Computed values

transition-state theory on optB88-vdW//r2SCAN+rVV10 gives the reaction CoCp2 → Co(C5H5)* + C5H5* (CoCp2 = bis(cyclopentadienyl)cobalt) at a full inhibitor layer of butanethiol (bound by BuSH → C4H9S* + ½ H2; 6.1 per nm²) on clean Co(0001) (1.47 nm² supercell, gas pressure 10 Pa) (remark: not checked against measurements; a surface atom is drawn up, over an unknown barrier; from a constrained structure, not a true saddle; its electronic state is in doubt; with estimated vibrations) a log k (base 10, k in s⁻¹) for the surface reaction from the adsorbed state at 250 °C of -32.6. transition-state theory on rev-vdW-DF2//r2SCAN+rVV10 predicts that the reaction Hf(MeCp)2Me(OMe) → Hf(MeCp)2(OMe)* + Me* (Hf(MeCp)2Me(OMe) = methoxo(methyl)bis(methylcyclopentadienyl)hafnium) at a full inhibitor layer of butanethiol (bound by BuSH → C4H9S* + ½ H2; 6.1 per nm²), less one molecule per cell, on clean W(110) (1.48 nm² supercell, gas pressure 10 Pa) (remark: not checked against measurements; from a constrained structure, not a true saddle; the reference layer relaxed to a lower form; with estimated vibrations) has a log k (base 10, k in s⁻¹) for the surface reaction from the adsorbed state at 250 °C of -46.5. transition-state theory on rev-vdW-DF2//r2SCAN+rVV10 predicts that the reaction MoCl5 → MoCl4* + Cl* at a full inhibitor layer of aniline (bound by aniline + OH* → C6H6N* + H2O; 4.6 per nm²) on OH-terminated monoclinic HfO₂(-111) (2.3 terminal and 2.3 bridging OH nm⁻²) (1.31 nm² supercell, gas pressure 10 Pa) (remark: not checked against measurements; from a constrained structure, not a true saddle; with estimated vibrations) has a log k (base 10, k in s⁻¹) for the surface reaction from the adsorbed state at 400 °C of -34.4. transition-state theory on rev-vdW-DF2//r2SCAN+rVV10 gives the reaction Mo(CO)6 → Mo(CO)5* + CO at a full inhibitor layer of octylphosphonic acid (bound by OctPO3H2 + NH2* → PC8H18O3* + NH3; 4.3 per nm²), less one molecule per cell, on amorphous Si3N4 with 4.3 NH2 and 4.3 NH per nm² (1.16 nm² cell, gas at 10 Pa) (remark: not checked against measurements; a structure isn't fully relaxed; from a constrained structure, not a true saddle; its edge-sharing tetrahedra may be unusually reactive; one patch of a glass that a learned potential made; the reference layer relaxed to a lower form; the slab has a lower form; with estimated vibrations) a log k (base 10, k in s⁻¹) for the surface reaction from the adsorbed state at 250 °C of -45.3. transition-state theory on HSE06-D3(BJ)//r2SCAN+rVV10 predicts that the reaction O-[C4H12NSi]* + WF6 → O-WF5* + [C4H12NSi]F at a full inhibitor layer of bis(dimethylamino)dimethylsilane (bound by SiMe2(NMe2)2 + H* → SiC4H12N* + C2H7N; 1.8 per nm²) on a-Al₂O₃ with a surface OH coverage of 7.2 per nm² (1.11 nm² supercell, gas pressure 10 Pa) (remark: not checked against measurements; an unconfirmed saddle; one patch of a glass that a learned potential made; the slab has a lower form; with estimated vibrations) has a log k (base 10, k in s⁻¹) for the surface reaction from the adsorbed state at 400 °C of 0.4. transition-state theory on HSE06-D3(BJ)//r2SCAN+rVV10 gives the reaction O-[C3H9Si]* + AlHMe2 → O-AlHMe* + [C3H9Si]Me (AlHMe2 = hydridodimethylaluminium) at a full inhibitor layer of (dimethylamino)trimethylsilane (bound by SiMe3(NMe2) + H* → SiC3H9* + C2H7N; 2.8 per nm²) on a-SiO₂ with a surface OH coverage of 4.1 per nm² (1.45 nm² supercell, gas pressure 10 Pa) (remark: not checked against measurements; one patch of a glass that a learned potential made; the slab has a lower form; with estimated vibrations) a log k (base 10, k in s⁻¹) for the surface reaction from the adsorbed state at 250 °C of 0.5. transition-state theory on rev-vdW-DF2//r2SCAN+rVV10 predicts that the reaction [C4H9S]* + Ru(acac)2(CO)2 → [C4H9S]Ru(acac)2(CO)* + CO (Ru(acac)2(CO)2 = bis(acetylacetonato)dicarbonylruthenium) at a full inhibitor layer of butanethiol (bound by BuSH → C4H9S* + ½ H2; 5.7 per nm²) on bare Ru(0001) (1.57 nm² cell, gas at 10 Pa) (remark: not checked against measurements; from a constrained structure, not a true saddle; with estimated vibrations) has a log k (base 10, k in s⁻¹) for the surface reaction from the adsorbed state at 250 °C of -67.2. transition-state theory on optB88-vdW//r2SCAN+rVV10 predicts that the reaction [C6H13BO2]* + Ru(tmm)(CO)3 → [C6H13BO2]Ru(tmm)(CO)2* + CO (Ru(tmm)(CO)3 = tricarbonyl(trimethylenemethane)ruthenium) at a full inhibitor layer of pinacolborane (bound by HBpin → HBpin*; 2.2 per nm²) on bare TiN(100) slab (1.78 nm² supercell, gas pressure 10 Pa) (remark: not checked against measurements; a structure isn't fully relaxed; from a constrained structure, not a true saddle; other bonds change too; with estimated vibrations) has a log k (base 10, k in s⁻¹) for the surface reaction from the adsorbed state at 250 °C of -24.8. transition-state theory on rev-vdW-DF2//r2SCAN+rVV10 predicts that the reaction Ru(tmm)(CO)3 → C7H5O3Ru* + H* (by C-H scission, on the surface's metal atoms; Ru(tmm)(CO)3 = tricarbonyl(trimethylenemethane)ruthenium) on Cu(100) + ½ ML Cl (4-fold hollow, c(2×2)) (1.01 nm² supercell, gas pressure 10 Pa) (remark: this method missed its lab check on sticking probabilities; a higher saddle may lie on the way; with estimated vibrations) has a log k (base 10, k in s⁻¹) for the surface reaction from the adsorbed state at 250 °C of -11.9. transition-state theory on rev-vdW-DF2//r2SCAN+rVV10 predicts that the reaction [C6H6N]* + Ru(tmm)(CO)3 → [C6H6N]Ru(tmm)(CO)2* + CO (Ru(tmm)(CO)3 = tricarbonyl(trimethylenemethane)ruthenium) at a full inhibitor layer of aniline (bound by aniline + OH* → C6H6N* + H2O; 3.6 per nm²) on wurtzite-structure (B4) CoO(0001) with 5.7 bridging OH per nm², standing in for the native oxide of cobalt (1.40 nm² supercell, gas pressure 10 Pa) (remark: not checked against measurements; from a constrained structure, not a true saddle; this method nearly closes the oxide's gap; with estimated vibrations) has a log k (base 10, k in s⁻¹) for the surface reaction from the adsorbed state at 250 °C of -28.3. transition-state theory on rev-vdW-DF2//r2SCAN+rVV10 predicts that the reaction Ru(EtCp)2 → C14H17Ru* + H* (by C-H scission, with the H going to the surface's N; Ru(EtCp)2 = bis(ethylcyclopentadienyl)ruthenium) on bare tetragonal W₂N(001) in the β-Mo₂N structure (1.46 nm² supercell, gas pressure 10 Pa) (remark: this method missed its lab check on sticking probabilities; crowded by its periodic images; its electronic state is in doubt; the adsorbed molecule has a nearly broken bond; the slab has a lower form; with estimated vibrations) has a log k (base 10, k in s⁻¹) for the surface reaction from the adsorbed state at 250 °C of -3.9. transition-state theory on optB88-vdW//r2SCAN+rVV10 gives the reaction Si-H* + MoOCl4 → Si-(MoOCl4·H)* on Si(100)-(2×1), with one H on each dimer atom (1.18 nm² cell, gas at 10 Pa) (remark: r2SCAN+rVV10 missed its lab check on sticking probabilities; a higher saddle may lie on the way; an electron probably moves on adsorption; with estimated vibrations) a log k (base 10, k in s⁻¹) for the surface reaction from the adsorbed state at 250 °C of 5.1. transition-state theory on HSE06-D3(BJ)//r2SCAN+rVV10 predicts that the reaction O-[C3H9Si]* + MoCl5 → O-MoCl4* + [C3H9Si]Cl at a full inhibitor layer of (dimethylamino)trimethylsilane (bound by SiMe3(NMe2) + H* → SiC3H9* + C2H7N; 2.3 per nm²), less one molecule per cell, on rutile SnO₂(110) terminated by 4.7 terminal and 4.7 bridging OH groups per nm² (1.29 nm² supercell, gas pressure 10 Pa) (remark: not checked against measurements; a higher saddle may lie on the way; an unconfirmed saddle; sensitive to the slab's thickness; with estimated vibrations) has a log k (base 10, k in s⁻¹) for the surface reaction from the adsorbed state at 400 °C of -16.3. transition-state theory on optB88-vdW//r2SCAN+rVV10 predicts that the reaction Hf(NMe2)4 → Hf(NMe2)3* + NMe2* (Hf(NMe2)4 = tetrakis(dimethylamido)hafnium) at a full inhibitor layer of aniline (bound by aniline → C6H6N* + H*; 3.6 per nm²), less one molecule per cell, on clean CoSi₂(111) whose top three atomic planes are Si, Co and Si, in that order (1.10 nm² supercell, gas pressure 10 Pa) (remark: not checked against measurements; from a constrained structure, not a true saddle; with estimated vibrations) has a log k (base 10, k in s⁻¹) for the surface reaction from the adsorbed state at 250 °C of -20.3. transition-state theory on HSE06-D3(BJ)//r2SCAN+rVV10 predicts that the reaction Si-H* + SiCl4 → Si-Cl* + SiHCl3 on Si0.5Ge0.5(100)-(2×1), with one H on each dimer atom (1.22 nm² cell, gas at 10 Pa) (remark: r2SCAN+rVV10 missed its lab check on sticking probabilities; one random arrangement of the alloy; with estimated vibrations) has a log k (base 10, k in s⁻¹) for the surface reaction from the adsorbed state at 250 °C of -2.5. transition-state theory on optB88-vdW//r2SCAN+rVV10 predicts that the reaction Ru(chd)(CO)3 → C9H7O3Ru* + H* (by C-H scission; Ru(chd)(CO)3 = tricarbonyl(1,3-cyclohexadiene)ruthenium) on amorphous-like RuO₂ layer on Ru(0001) with 3.8 surface OH per nm² (modelling Ru's native oxide) (1.57 nm² supercell, gas pressure 10 Pa) (remark: r2SCAN+rVV10 missed its lab check on sticking probabilities; a lower, reacted state exists; its electronic state is in doubt; one patch of a glass that a learned potential made; with estimated vibrations) has a log k (base 10, k in s⁻¹) for the surface reaction from the adsorbed state at 250 °C of 1.6. transition-state theory on rev-vdW-DF2//r2SCAN+rVV10 gives the reaction Ru(tmm)(CO)3 → C7H5O3Ru* + H* (by C-H scission; Ru(tmm)(CO)3 = tricarbonyl(trimethylenemethane)ruthenium) at a full inhibitor layer of ethanol (bound by EtOH → C2H5O* + ½ H2; 5.9 per nm²), less one molecule per cell, on clean Mo(110) (1.54 nm² supercell, gas pressure 10 Pa) (remark: not checked against measurements; a lower path may exist; from a constrained structure, not a true saddle; the inhibitors move aside, over an unknown barrier; the reference layer relaxed to a lower form; the top may be a constrained point on the way into the layer; with estimated vibrations) a log k (base 10, k in s⁻¹) for the surface reaction from the adsorbed state at 250 °C of 3.7. transition-state theory on HSE06-D3(BJ)//r2SCAN+rVV10 gives the reaction O-H* + MoCl5 → O-MoCl4* + HCl at a full inhibitor layer of aniline (bound by aniline + OH* → C6H6N* + H2O; 3.3 per nm²) on hydroxylated hexagonal La2O3(0001), with 10.0 OH per nm² (1.20 nm² cell, gas at 10 Pa) (remark: not checked against measurements; a surface atom is drawn up, over an unknown barrier; from a constrained structure, not a true saddle; the adsorbed precursor is ionized, so this holds only at about one per cell; the reference layer relaxed to a lower form; the slab has a lower form; the surface has many forms, and lower ones may exist; the true top may be higher; with estimated vibrations) a log k (base 10, k in s⁻¹) for the surface reaction from the adsorbed state at 400 °C of 4.9. transition-state theory on rev-vdW-DF2//r2SCAN+rVV10 gives the reaction O-H* + HfCp(NMe2)3 → O-Hf(C5H5)(NMe2)2* + HNMe2 (HfCp(NMe2)3 = (cyclopentadienyl)tris(dimethylamido)hafnium) on a-InGaZnO₄ with a surface OH coverage of 6.9 per nm² (1.16 nm² supercell, gas pressure 10 Pa) (remark: this method missed its lab check on sticking probabilities; a lower path may exist; one patch of a glass that a learned potential made; the slab has a lower form; with estimated vibrations) a log k (base 10, k in s⁻¹) for the surface reaction from the adsorbed state at 250 °C of 3.8. transition-state theory on rev-vdW-DF2//r2SCAN+rVV10 predicts that the reaction MoO2Cl2 → MoOCl2* + O* on bare Rh(111) (0.99 nm² cell, gas at 10 Pa) (remark: this method missed its lab check on sticking probabilities; its electronic state is in doubt; r2SCAN+rVV10's magnetism here may be an artefact; with estimated vibrations) has a log k (base 10, k in s⁻¹) for the surface reaction from the adsorbed state at 250 °C of 5.6.